Simulation summary

| Formula | Space group | Functional | Result |
|---|---|---|---|
| Cu5S4 | I-42m | DFT-r2SCAN | worst-axis resistivity scaling figure of merit ρ0 × λ 15.2 ×10⁻¹⁶ Ω m² |
| As2TeI | R-3m | DFT-HSE06 | calculated minimum direct band gap 0.25 eV; calculated SOC-corrected band gap 0.17 eV; calculated smallest direct gap including spin–orbit coupling (SOC) 0.20 eV |
| Sr3Ga10GeO20 | C2/m | DFT-r2SCAN | conduction-band effective mass 0.34 mₑ |
| Y3Co4B4C3 | I4/mmm | DFT-r2SCAN | log-log slope of magnetic moment versus volume 2.80; bulk modulus 171 GPa |
| Zr3Fe8Ga | R3m | DFT-r2SCAN | log-log slope of magnetic moment versus volume 1.14; bulk modulus 137 GPa |
| SrCaGaGeN | P21/m | DFT-r2SCAN | germanium electric field gradient (Vzz) -2.68 ×10²¹ V/m²; germanium electric field gradient (EFG) asymmetry parameter 0.50; magnitude of CQ(Ge) 12.7 MHz; highest ν_NQR(Ge) 2.08 MHz; nitrogen electric field gradient (Vzz) -2.22 ×10²¹ V/m²; nitrogen electric field gradient (EFG) asymmetry parameter 0.88 |
| YZn11Al | C2/m | DFT-r2SCAN | imaginary dielectric function ε2 (interband only) at 3 eV 18; imaginary dielectric function ε2 (interband only) at 5 eV 4.4 |
| BaRu2Ge2 | Fddd | DFT-r2SCAN | orbital-resolved DOS at EF for Ba 5d (eV⁻¹ per Ba atom) 0.15; orbital-resolved DOS at EF for Ru 4d (eV⁻¹ per Ru atom) 0.39; orbital-resolved DOS at EF for Ge 4s (eV⁻¹ per Ge atom) 0.013; orbital-resolved DOS at EF for Ge 4p (eV⁻¹ per Ge atom) 0.15 |
| Sc5MgIn6 | Immm | DFT-r2SCAN | E_f -0.5 eV atom⁻¹ |
| ScPt2In7 | I4/mmm | DFT-r2SCAN | E_f -0.5 eV atom⁻¹ |
| ZrInBi | P4/nmm | r²SCAN+rVV10 | imaginary dielectric function ε2 (interband only) at 0.5 eV 20; imaginary dielectric function ε2 (interband only) at 0.75 eV 26; imaginary dielectric function ε2 (interband only) at 1 eV 34; imaginary dielectric function ε2 (interband only) at 1.25 eV 39; imaginary dielectric function ε2 (interband only) at 1.5 eV 38; imaginary dielectric function ε2 (interband only) at 2 eV 32 |
| Hf2Nb4Ga3C3 | C2/c | DFT-r2SCAN | Ga 4p orbital occupancy per atom 2.2; occupied Ga 4p band centre relative to EF -2.90 eV; C 2p orbital occupancy per atom 3.2; occupied C 2p band centre relative to EF -4.44 eV |
| ZnB9N | R-3m | DFT-r2SCAN | electron effective mass in the ab plane 0.31 mₑ; me* along c 0.26 mₑ |
| Ni3As2 | Ibam | DFT-r2SCAN | 44 component of the elastic stiffness tensor in Voigt notation 29.9 GPa; 55 component of the elastic stiffness tensor in Voigt notation 50.4 GPa; 66 component of the elastic stiffness tensor in Voigt notation 80.2 GPa |
| TaMnIrAl | F-43m | DFT-r2SCAN | cohesive energy per atom with spin-orbit coupling (SOC) 5.80 eV atom⁻¹ |
| Sr2ZnBiN | P4/mmm | DFT-r2SCAN | mean Bader effective charge QB of Sr 1.38 e; mean Bader effective charge QB of Zn 0.54 e; mean Bader effective charge QB of Bi -1.64 e; mean Bader effective charge QB of N -1.67 e |